crystal, symmetry, method, remark, formation energy per atom [eV per atom], observed
orthorhombic Y2Sc5InN8, "C222, orthorhombic", optB86b-vdW, -, -1.77, -
HfVSiGe, Cm, PET-OMAD-S (machine-learned potential), -, -0.34, -
rhombohedral CoZn2WO6, "R3, rhombohedral", PBE+U, -, -1.83, -
tetragonal Pd3Ni3Mn2N2, "P4mm, tetragonal", MACE-MPA-0 (machine-learned potential), -, 0.06, -
tetragonal germania, -, PBE, doubtful: it includes the strain energy of another functional's geometry, -1.56, "formation enthalpy -580 kJ/mol (α, tetragonal)"
tetragonal Ba2RuMnBi4, "I-4m2, tetragonal", r2SCAN, doubtful: it includes the strain energy of another functional's geometry, -0.17, -
monoclinic In2GaAlAs4, "Cm, monoclinic", PBEsol, -, -0.26, -
tetragonal ScGeSbTe4, "I-4m2, tetragonal", PET-OMat-S (machine-learned potential), -, -0.39, -
hexagonal GaSn, "P6_3/mmc, hexagonal", PBE, -, 0.06, -
hexagonal LaIr3Si2, "P6/mmm, hexagonal", vdW-DF, -, -0.86, -
tetragonal GeSi4C5, "I-4, tetragonal", MACE-MPA-0 (machine-learned potential), -, -0.14, -
ZrGeO4, Pmma, PBE+rVV10L, doubtful: it includes the strain energy of another functional's geometry, -2.51, -